Calculated properties

MnGeTe<sub>2</sub> (space group #31); r2SCAN+rVV10; ρ: 5.53 g/cm^3; signed distance to the hull of all other phases (positive above): 38 meV/atom; E<sub>coh</sub> per atom: 3.41 eV/atom